Computed values

When tetragonal CuZnGePN4 (space group I-4, No. 82) (temperature: 300, grain: 20) is calculated with Boltzmann equation in r2SCAN, the mean lattice thermal conductivity at 300 K by the Boltzmann equation in r2SCAN is 13.45 W/(m K), the lattice thermal conductivity in its worst direction at 300 K by the Boltzmann equation in r2SCAN is 11.89 W/(m K), the ratio of the best direction's lattice thermal conductivity to the worst's at 300 K by the Boltzmann equation in r2SCAN is 1.39, the mean width of the phonons, as a share of their frequency, at 300 K by the Boltzmann equation in r2SCAN is 1.35 %, the share of the lattice thermal conductivity that is tunnelling between modes at 300 K by the Boltzmann equation in r2SCAN is 0.94 % and the mean lattice thermal conductivity in r2SCAN at 300 K in grains of 20 nm is 3.1 W/(m K).
We ran Boltzmann equation in r2SCAN on tetragonal NbBO4 (space group I4_1/amd, No. 141) (temperature: 300, grain: 20) and found that its mean lattice thermal conductivity at 300 K by the Boltzmann equation in r2SCAN is 38.47 W/(m K), its lattice thermal conductivity in its worst direction at 300 K by the Boltzmann equation in r2SCAN is 34.59 W/(m K), its ratio of the best direction's lattice thermal conductivity to the worst's at 300 K by the Boltzmann equation in r2SCAN is 1.34, its mean width of the phonons, as a share of their frequency, at 300 K by the Boltzmann equation in r2SCAN is 0.65 %, its share of the lattice thermal conductivity that is tunnelling between modes at 300 K by the Boltzmann equation in r2SCAN is 1.21 % and its mean lattice thermal conductivity in r2SCAN at 300 K in grains of 20 nm is 9.8 W/(m K).
When Be2SiO4 (space group I-42d) (temperature: 300) is calculated with Boltzmann equation in r2SCAN, the mean lattice thermal conductivity at 300 K by the Boltzmann equation in r2SCAN is 85.69 W/(m K), the lattice thermal conductivity in its worst direction at 300 K by the Boltzmann equation in r2SCAN is 84.61 W/(m K), the ratio of the best direction's lattice thermal conductivity to the worst's at 300 K by the Boltzmann equation in r2SCAN is 1.02, the mean width of the phonons, as a share of their frequency, at 300 K by the Boltzmann equation in r2SCAN is 0.30 % and the share of the lattice thermal conductivity that is tunnelling between modes at 300 K by the Boltzmann equation in r2SCAN is 1.03 %.
We ran Boltzmann equation in r2SCAN on tetragonal Mg2ZnS3 (space group I-4m2, No. 119) (temperature: 300, grain: 20) and found that its mean lattice thermal conductivity at 300 K by the Boltzmann equation in r2SCAN is 16.22 W/(m K), its lattice thermal conductivity in its worst direction at 300 K by the Boltzmann equation in r2SCAN is 10.97 W/(m K), its ratio of the best direction's lattice thermal conductivity to the worst's at 300 K by the Boltzmann equation in r2SCAN is 1.72, its mean width of the phonons, as a share of their frequency, at 300 K by the Boltzmann equation in r2SCAN is 0.89 %, its share of the lattice thermal conductivity that is tunnelling between modes at 300 K by the Boltzmann equation in r2SCAN is 0.87 % and its mean lattice thermal conductivity in r2SCAN at 300 K in grains of 20 nm is 4.5 W/(m K).
We ran Boltzmann equation in r2SCAN on tetragonal ZnBeO2 (space group I-42d, No. 122) (temperature: 300) and found that its mean lattice thermal conductivity at 300 K by the Boltzmann equation in r2SCAN is 26.65 W/(m K), its lattice thermal conductivity in r2SCAN at 300 K in the worst direction is 23.5 W/(m K), its ratio of the best direction's lattice thermal conductivity to the worst's at 300 K by the Boltzmann equation in r2SCAN is 1.20, its mean width of the phonons, as a share of their frequency, at 300 K by the Boltzmann equation in r2SCAN is 0.89 % and its share of the lattice thermal conductivity that is tunnelling between modes at 300 K by the Boltzmann equation in r2SCAN is 1.14 %.
We ran Boltzmann equation in r2SCAN on tetragonal ZnGa2SnP4 (space group I-4, No. 82) (temperature: 300, grain: 20) and found that its mean lattice thermal conductivity at 300 K by the Boltzmann equation in r2SCAN is 47.89 W/(m K), its lattice thermal conductivity in its worst direction at 300 K by the Boltzmann equation in r2SCAN is 46.84 W/(m K), its ratio of the best direction's lattice thermal conductivity to the worst's at 300 K by the Boltzmann equation in r2SCAN is 1.03, its mean width of the phonons, as a share of their frequency, at 300 K by the Boltzmann equation in r2SCAN is 0.46 %, its share of the lattice thermal conductivity that is tunnelling between modes at 300 K by the Boltzmann equation in r2SCAN is 0.16 % and its mean lattice thermal conductivity in r2SCAN at 300 K in grains of 20 nm is 4.5 W/(m K).
When tetragonal Cu2HgTiSe4 (space group P-42m, No. 111) (temperature: 300) is calculated with Boltzmann equation in r2SCAN, the mean lattice thermal conductivity at 300 K by the Boltzmann equation in r2SCAN is 1.54 W/(m K), the lattice thermal conductivity in its worst direction at 300 K by the Boltzmann equation in r2SCAN is 1.30 W/(m K), the ratio of the best direction's lattice thermal conductivity to the worst's at 300 K by the Boltzmann equation in r2SCAN is 1.27, the mean width of the phonons, as a share of their frequency, at 300 K by the Boltzmann equation in r2SCAN is 2.91 % and the share of the lattice thermal conductivity that is tunnelling between modes at 300 K by the Boltzmann equation in r2SCAN is 3.86 %.
We ran Boltzmann equation in r2SCAN+rVV10 on tetragonal MgSb2 (space group I4_122, No. 98) (temperature: 300) and found that its mean lattice thermal conductivity at 300 K by the Boltzmann equation in r2SCAN is 3.44 W/(m K), its lattice thermal conductivity in its worst direction at 300 K by the Boltzmann equation in r2SCAN is 3.05 W/(m K), its ratio of the best direction's lattice thermal conductivity to the worst's at 300 K by the Boltzmann equation in r2SCAN is 1.39, its mean width of the phonons, as a share of their frequency, at 300 K by the Boltzmann equation in r2SCAN is 1.12 % and its share of the lattice thermal conductivity that is tunnelling between modes at 300 K by the Boltzmann equation in r2SCAN is 1.46 %.